First-principles data

DFT-r2SCAN run on monoclinic Al₅As₃Sb₂ (010) (Cm, #8), 4.2 Å thin film finished: calculated energy band gap = 1.99 eV
rev-vdW-DF2 run on monoclinic W₂ReS₅Se (Cm, #8), 2D form, 1L nanosheet finished: ΔE_f = -0.64 eV/atom
r²SCAN+D3(BJ)-ATM run on ScBiTe₃ (scandium bismuth telluride), 2D form (remark: doubtful) finished: VBM depth below vacuum = 6.17 eV
DFT-HSE06 run on BaCu2GaS4 (I-42m) (remark: doubtful: it includes the strain energy of another functional's geometry) finished: ΔE_f = -0.93 eV/atom
WC run on Heusler HfNi₂Sn, tantalum at the hafnium position (TaHf), 1 out of 8 finished: DOS near E_F (about ±0.4 eV) = 0.503 states/eV per atom
DFT-r2SCAN run on HfCo4Ag (F-43m) finished: lattice constant a = 6.830 Å
DFT-PBEsol run on LaRu₂Sb₂ (lanthanum ruthenium antimonide), film with its surfaces parallel to the (101) planes, with a thickness of about 8 Å, orientation given in the ordered crystal's own axes finished: DOS near E_F (about ±0.2 eV) = 0.986 states/eV per atom
PET-OMAD-S (machine-learned potential) run on orthorhombic Hf₂NiSi₃ (hafnium nickel silicide) (Fmmm, #69), germanium at the silicon position (GeSi) (site 1 of 2), 1 out of 18 finished: energy of substitution = 0.61 eV
DFT-PBEsol run on Hf2WTiO8 (Immm), (010) surface, 10.0 Å film finished: electron work function = 4.98 eV
DFT-r2SCAN run on monoclinic Hf₄ZrTiN₂ (hafnium zirconium titanium nitride) (C2/m, #12) finished: average volume per atom = 16.9 Å³ per atom
DFT-r2SCAN run on hexagonal Nb₃Te₄ (niobium telluride) (P6₃/m, #176), cadmium at the niobium position (CdNb), 1 out of 18 finished: DOS near E_F (about ±0.4 eV) = 0.373 states/eV per atom
SOGGA11 run on Y10Sn3As3 (P-62m), neutral Sn-on-As antisite, 32-atom cell, from the pure elements (remark: doubtful: it includes the strain energy of another functional's geometry) finished: formation energy = 0.99 eV